With r²SCAN, we obtain for ZnHg3Se3Te (space group R3m) an ω_max(Γ) of the simulation cell of 190.9 1/cm.
Calculations on GaHgSeI (space group P3m1) with r2SCAN+D3(BJ) yield an ω_max(Γ) of the simulation cell of 265.5 1/cm.
Calculations on ZnCaOS (space group P6_3mc) with MACE-MPA-0 (machine-learned potential) yield an ω_max(Γ) of the simulation cell of 605.4 1/cm.
With HSE06, we obtain for frankdicksonite (BaF2) an ω_max(Γ) of the simulation cell of 316.4 1/cm.
With PBEsol, we obtain for Ag3NaK4O4 (space group I-42m) an ω_max(Γ) of the simulation cell of 323.5 1/cm.
With MACE-MPA-0 (machine-learned potential), we obtain for Ni2Ta (space group Cmcm) (on the lattice of TaPt2) an ω_max(Γ) of the simulation cell of 170.1 1/cm.
With SevenNet-l3i5 (machine-learned potential), we obtain for AuV (space group P2/m) (remark: doubtful: the cells may differ in a second way, such as a distortion that only some of them made, so their differences needn't come from the stated change) an ω_max(Γ) of the simulation cell of 223.9 1/cm.
Calculations on Rh2Zr2AsP (space group P-4m2) with r2SCAN+D3(BJ)-ATM yield an ω_max(Γ) of the simulation cell of 296.8 1/cm.
With r²SCAN, we obtain for B4SbAs3 (space group P-43m) an ω_max(Γ) of the simulation cell of 750.1 1/cm and a mixing enthalpy with respect to F-43m BAs and F-43m BSb of 57.19 meV per atom.
With PBEsol, we obtain for YO2 (space group Amm2) an ω_max(Γ) of the simulation cell of 842.0 1/cm.
With r²SCAN, we obtain for PdK2ClBr3 (space group Amm2) an ω_max(Γ) of the simulation cell of 294.6 1/cm.
With PBEsol, we obtain for ZnMnHg2S2Se2 (space group P1) (+3% biaxial strain in the (001) plane) an ω_max(Γ) of the simulation cell of 271.6 1/cm, a max. atomic spin moment ms of 4.120 μ_B, a ΔE vs. the undeformed cell of 11.55 meV per atom and a mean in-plane stress (negative in compression) of 2.530 GPa.
Calculations on Zn3CdTe3Se (space group Pmm2) with HSE06 yield an ω_max(Γ) of the simulation cell of 192.8 1/cm and a mixing enthalpy with respect to Pmm2 CdZn3Se4 and Pmm2 CdZn3Te4 of 18.48 meV per atom.
Calculations on VTl3Se4 (space group I-43m) with r²SCAN yield an ω_max(Γ) of the simulation cell of 374.4 1/cm.
Calculations on Hf2SrBa3Se4S4 (space group P1) with r²SCAN yield an ω_max(Γ) of the simulation cell of 378.3 1/cm and a mixing enthalpy with respect to C2 Ba3SrHf2S8 and C2 Ba3SrHf2Se8 of -6.569 meV per atom.
With r2SCAN+D3(BJ)-ATM, we obtain for AlSrSiO4F (space group C2/c) an ω_max(Γ) of the simulation cell of 948.1 1/cm.